* amorphous InGaZnO<sub>4</sub> (a-InGaZnO<sub>4</sub>), O atom (bonded to 1 In, 2 Ga and 1 Zn; 3.15 Å from the defect) at an O vacancy (charge 0; the missing O was bonded to 1 In, 1 Ga and 2 Zn; nearest metals Zn at 1.5 Å, Ga at 2.0 Å, Zn at 2.3 Å, In at 2.9 Å and Ga at 3.3 Å): r2SCAN (remark: not checked against measurements; a learned potential made the glass; with the core hole its sign may differ) initial-state O 1s core-level binding energy shift relative to the O average in the defect-free film 0.27 eV, O 1s binding energy shift without final-state effects, relative to the same atom in the absence of the defect -0.18 eV